- non-crystalline SiO2 with 4.1 surface OH groups per square nanometer, reaction Mo(CO)6 → Mo(CO)5* + CO at a full inhibitor layer of (dimethylamino)trimethylsilane (bound by SiMe3(NMe2) + H* → SiC3H9* + C2H7N; 2.8 per nm²), less one molecule per cell,, 1.45 nm² surface unit cell, gas-phase pressure of 10 Pa: transition-state theory on rev-vdW-DF2//r²SCAN+rVV10 (remark: not checked against measurements; one patch of a glass that a learned potential made; the slab has a lower form; with estimated vibrations) log10(r_net / s⁻¹) per site at 150 °C, competing reactions neglected -12.0, log10(r_net / s⁻¹) per site at 250 °C, competing reactions neglected -9.6, log10(r_net / s⁻¹) per site at 350 °C, competing reactions neglected -8.0